First-principles data

Q: What does DD-RSH-CAM give for Si(Ga) in beta-Ga2O3 (4i Wyckoff site, 4 O neighbours, mean distance 1.85 Å)?
A: The distance between Si and its nearest neighbor O in the +1 charge state is 1.64 angstrom and the displacement of Si from the lattice site in charge state +1 is 0.01 angstrom.

Task: estimate the hybrid DFT (HSE06) result for Si on O's site in HfZrO4 (P21) (an ordered alloy, on the 2a site with 2 Zr + 1 Hf + 1 O neighbours at a mean 2.21 Å).
Answer: distance between Si and its nearest neighbor O in the +6 charge state 1.75 angstrom, displacement of Si from the lattice site in charge state +6 2.34 angstrom, distance between Si and its nearest neighbor O in the +2 charge state 1.72 angstrom, displacement of Si from the lattice site in charge state +2 1.14 angstrom, distance between Si and its nearest neighbor O in the +1 charge state 1.81 angstrom and displacement of Si from the lattice site in charge state +1 1.06 angstrom

Task: estimate the DD-RSH-CAM result for Si(i) in YAG (Al5O12Y3).
Answer: distance between Si and its nearest neighbor O in the +4 charge state 1.59 angstrom, distance between Si and its nearest neighbor O in the +2 charge state 1.64 angstrom and distance between Si and its nearest neighbor O in the 0 charge state 1.69 angstrom

Task: estimate the hybrid DFT (HSE06) result for Si(i) in tetragonal BaO3Ti (remark: the perfect host is probably unstable at 0 K).
Answer: distance between Si and its nearest neighbor O in the +4 charge state 1.67 angstrom

Q: What does hybrid DFT (HSE06) give for Si(O) in bixbyite In2O3 (Ia-3, #206) (remark: this charge state isn't settled)?
A: The distance between Si and its nearest neighbor O in the +6 charge state is 1.62 angstrom, the displacement of Si from the lattice site in charge state +6 is 1.95 angstrom, the distance between Si and its nearest neighbor O in the +5 charge state is 1.62 angstrom, the displacement of Si from the lattice site in charge state +5 is 1.96 angstrom, the distance between Si and its nearest neighbor O in the +4 charge state is 1.62 angstrom and the displacement of Si from the lattice site in charge state +4 is 2.67 angstrom.

Task: estimate the DD-RSH-CAM result for Si(Ti) in rutile O2Ti (P42/mnm, #136).
Answer: distance between Si and its nearest neighbor O in the +2 charge state 1.69 angstrom, displacement of Si from the lattice site in charge state +2 0.28 angstrom, distance between Si and its nearest neighbor O in the +1 charge state 1.76 angstrom, displacement of Si from the lattice site in charge state +1 0.15 angstrom, distance between Si and its nearest neighbor O in the 0 charge state 1.80 angstrom and displacement of Si from the lattice site in charge state 0 0.00 angstrom

Task: estimate the hybrid DFT (HSE06) result for Si(i) in GaInO4Zn (R3m, #160) (remark: the guest may have taken a host atom's site; this charge state isn't settled).
Answer: distance between Si and its nearest neighbor O in the +4 charge state 1.63 angstrom and distance between Si and its nearest neighbor O in the +3 charge state 1.64 angstrom

Q: What does hybrid DFT (HSE06) give for Si on Li's site in ferroelectric LiTaO3 (R3c) (remark: this charge state isn't settled)?
A: The distance between Si and its nearest neighbor O in the +3 charge state is 1.79 angstrom, the displacement of Si from the lattice site in charge state +3 is 0.29 angstrom, the distance between Si and its nearest neighbor O in the +2 charge state is 1.78 angstrom and the displacement of Si from the lattice site in charge state +2 is 0.30 angstrom.